Calculated properties

## CsRb<sub>3</sub>Li<sub>2</sub>Sb<sub>2</sub> in Pm
LDA results
theoretical band gap: 0.61 eV

## SrSnS2 in P21/m
PBEsol results
theoretical band gap: 0.56 eV

## CoTeO<sub>3</sub> in Pnma, (100) slab, 12.0 Å film
HSE06 results
remark: not the ground state
theoretical band gap: 3.58 eV

## CaAg in Pm-3m
HSE06 results
theoretical band gap: 0.00 eV